Simulation summary

TaPtAl (space group F-43m) was studied in PBEsol, where its formation enthalpy equals -0.65 eV/atom.

A sulfur-for-oxygen substitution (S_O) (site 3 of 3) in Y2V2O7 (space group C2/m) (1 in 21) was studied in r²SCAN (remark: doubtful: the cells may differ in a second way, such as a distortion that only some of them made, so their differences needn't come from the stated change), where its substitutional energy equals 3.10 eV.

Within PBEsol, Fe substituting for Cr in MoCr4Pt (space group F-43m) (1 in 16) is found to have a near-Fermi-level density of states (DOS, window half-width ≈ 0.4 eV) of 0.925 states/eV per atom.

Within PET-MAD-S 1.6 (machine-learned potential), a (101) slab of Hg2SiTe4 (space group I-42m) (5.6 Å film) is found to have a surface formation energy of 0.12 J m-2.

Ti2Ni (space group Fd-3m) was studied in LDA, where its near-Fermi-level density of states (DOS, window half-width ≈ 0.4 eV) equals 1.472 states/eV per atom.

Within EAM (force field), a (110) slab of TaAu2Cu (space group P4/mmm) (4.1 Å film) is found to have a surface formation energy of 1.22 J m-2.

An arsenic-for-selenium substitution (As_Se) (site 1 of 2) in MgCd7Se3Te5 (space group Cm) (1 in 6) was studied in r²SCAN, where its substitutional energy equals 2.12 eV.

A (11-20) slab of GaAl3BAs5 (space group R3m) (5.8 Å film) was studied in HSE06, where its surface formation energy equals 0.66 J m-2.